Calculated properties

When monoclinic NiWO<sub>4</sub> (space group P2/c, no. 13) (+1.5% uniaxial strain along [001], other dimensions held) is calculated with PBEsol+U, the magnetic moment is 0.33 μB/atom.
We ran WC on rhombohedral CoPdNi<sub>2</sub> (space group R3m, no. 160) and found that its magnetic moment is 0.82 μB/atom.